Crystal & Space group & Case & Method & Remark & Result \\
\hline
amorphous HfO2 between Pt(111) electrodes & - & O atom (bonded to 3 Hf at 2.09 to 2.19 Å and 1 Pt at 2.14 Å; 1.9 Å into the amorphous HfO2 from the electrode's outer plane) in a stack & r²SCAN ΔSCF & atoms' shifts narrowly missed their lab check; one small model of the interface; the stack has a lower, rebuilt form; the shift's zero is unsure by a few tenths of an eV & core-level O 1s binding-energy shift (relative to the mean line 3 to 5.5 Å from the metal in the amorphous HfO2) 0.10 eV \\
beta-Si3N4 & P63/m & Ge on N's site, charge 0, spin 1/2, on the N site with 3 Si at a mean 1.73 Å, about C3h symmetry, nucleus: Si with 4 N at 1.71 to 1.74 Å, 3.98 Å from the atom with the most spin, mean of 6 alike & r²SCAN on HSE06 geometries & this charge is never the stable one & net spin on the atom (in its Voronoi cell) 0.001 electrons \\